DFT results

Formula  Case  Functional  Remark  Result
3C-SiC (F-43m) with P on 6.25% of the Si sites (3.0×10²¹ cm⁻³)  periodic array of neutral dopants, at the undoped r2SCAN lattice, no spin-orbit coupling  TASK on r2SCAN geometries  not checked against measurements  Fermi energy EF above the conduction-band minimum (CBM) 1.005 eV
3C-SiC (F-43m) at a substitutional P doping level of 7.6×10²⁰/cm³ (1.56% of C sites)  periodic array of neutral dopants, at the undoped r2SCAN lattice, no spin-orbit coupling  TASK on r2SCAN geometries  not checked against measurements  height of the Fermi level above the conduction band bottom in the undoped crystal with the same free-electron density and a uniform neutralising background 0.451 eV
InP (F-43m) with S on 3.12% of the P sites (6.1×10²⁰ cm⁻³)  periodic array of neutral dopants, at the undoped r2SCAN+rVV10 lattice, no spin-orbit coupling  HSE06 on r2SCAN geometries  not checked against measurements; the sampled k-points may miss some valleys  height of the Fermi level above the conduction band bottom in the undoped crystal with the same free-electron density and a uniform neutralising background 0.990 eV
ZnO (P63mc) at a doping level of 2.6×10²¹ cm⁻³ (6.25% substitution of O by F)  periodic array of neutral dopants, at the undoped r2SCAN lattice, no spin-orbit coupling  HSE06 on r2SCAN geometries  not checked against measurements  height of the Fermi level above the conduction band bottom in the undoped crystal with the same free-electron density and a uniform neutralising background 1.854 eV
ZnO (P63mc) at a doping level of 2.6×10²¹ cm⁻³ (6.25% substitution of Zn by Y)  periodic array of neutral dopants, at the undoped r2SCAN lattice, no spin-orbit coupling  TASK on r2SCAN geometries  not checked against measurements  Fermi energy EF above the conduction-band minimum (CBM) 1.684 eV
ZnO (P63mc) at a doping level of 2.6×10²¹ cm⁻³ (6.25% substitution of Zn by Nb)  periodic array of neutral dopants, at the undoped r2SCAN lattice, no spin-orbit coupling  LAK on r2SCAN geometries  not checked against measurements  electron Fermi energy (EF − Ec) from the unperturbed host band structure at the same carrier concentration 1.737 eV; Fermi-level density of states N(EF) for the same number of electrons in rigid host bands 3.3e+21 per eV per cm³
InGaZnO4 (R3m) containing 3.1×10²¹ cm⁻³ of La_Zn defects (25% of Zn sites)  crystal with Ga and Zn in separate layers, periodic array of neutral dopants, at the undoped r2SCAN lattice, no spin-orbit coupling  HSE06 on r2SCAN geometries  not checked against measurements  Fermi energy EF above the conduction-band minimum (CBM) 1.992 eV
Al-doped ZnO (P63mc, 1.39% of Zn sites substituted, 5.9×10²⁰ cm⁻³)  periodic array of neutral dopants, at the undoped r2SCAN lattice, no spin-orbit coupling  LAK on r2SCAN geometries  not checked against measurements  height of the Fermi level above the conduction band bottom in the undoped crystal with the same free-electron density and a uniform neutralising background 0.836 eV
ZnO (P63mc) at a doping level of 1.2×10²¹ cm⁻³ (2.78% substitution of Zn by Sb)  periodic array of neutral dopants, at the undoped r2SCAN lattice, site symmetry 3m, no spin-orbit coupling  r2SCAN  not checked against measurements; another form is close in energy, and other methods may prefer it  height of the Fermi level above the conduction band bottom in the undoped crystal with the same free-electron density and a uniform neutralising background 1.222 eV
ZnO (P63mc) with Al on 6.25% of the Zn sites (2.6×10²¹ cm⁻³)  periodic array of neutral dopants, at the undoped r2SCAN lattice, no spin-orbit coupling  LAK on r2SCAN geometries  not checked against measurements  electron Fermi energy (EF − Ec) from the unperturbed host band structure at the same carrier concentration 1.737 eV; Fermi-level density of states N(EF) for the same number of electrons in rigid host bands 3.3e+21 per eV per cm³
ZnO (P63mc) at a doping level of 1.2×10²¹ cm⁻³ (2.78% substitution of Zn by In)  periodic array of neutral dopants, at the undoped r2SCAN lattice, no spin-orbit coupling  HSE06 on r2SCAN geometries  not checked against measurements  height of the Fermi level above the conduction band bottom in the undoped crystal with the same free-electron density and a uniform neutralising background 1.214 eV
InGaZnO4 (R3m) containing 3.1×10²¹ cm⁻³ of Zr_Zn defects (25% of Zn sites)  crystal with Ga and Zn in separate layers, periodic array of neutral dopants, at the undoped r2SCAN lattice, no spin-orbit coupling  LAK on r2SCAN geometries  not checked against measurements  electron Fermi energy (EF − Ec) from the unperturbed host band structure at the same carrier concentration 2.663 eV; Fermi-level density of states N(EF) for the same number of electrons in rigid host bands 5.5e+21 per eV per cm³
InGaZnO4 (R3m) containing 1.4×10²¹ cm⁻³ of Si_Ga defects (11.1% of Ga sites)  crystal with Ga and Zn in separate layers, periodic array of neutral dopants, at the undoped r2SCAN lattice, no spin-orbit coupling  LAK on r2SCAN geometries  not checked against measurements  electron Fermi energy (EF − Ec) from the unperturbed host band structure at the same carrier concentration 1.309 eV; Fermi-level density of states N(EF) for the same number of electrons in rigid host bands 2.1e+21 per eV per cm³
3C-SiC (F-43m) at a substitutional Sb doping level of 7.6×10²⁰/cm³ (1.56% of Si sites)  periodic array of neutral dopants, at the undoped r2SCAN lattice, no spin-orbit coupling  TASK on r2SCAN geometries  not checked against measurements  electron Fermi energy (EF − Ec) from the unperturbed host band structure at the same carrier concentration 0.450 eV; Fermi-level density of states N(EF) for the same number of electrons in rigid host bands 2.7e+21 per eV per cm³
InGaZnO4 (R3m) containing 1.4×10²¹ cm⁻³ of Hf_Ga defects (11.1% of Ga sites)  crystal with Ga and Zn in separate layers, periodic array of neutral dopants, at the undoped r2SCAN lattice, no spin-orbit coupling  r2SCAN  not checked against measurements  electron Fermi energy (EF − Ec) from the unperturbed host band structure at the same carrier concentration 1.338 eV; Fermi-level density of states N(EF) for the same number of electrons in rigid host bands 2.1e+21 per eV per cm³
beta-Ga2O3 (C2/m) containing 1.6×10²¹ niobium atoms per cubic centimeter in place of 4.17% of its gallium atoms  periodic array of neutral dopants, site beside 6 O, at the undoped r2SCAN lattice, site symmetry m, no spin-orbit coupling  HSE06 on r2SCAN geometries  not checked against measurements; dopant states pin the Fermi level, so the carrier count is an estimate  electron Fermi energy (EF − Ec) from the unperturbed host band structure at the same carrier concentration 0.207 eV; Fermi-level density of states N(EF) for the same number of electrons in rigid host bands 4.8e+20 per eV per cm³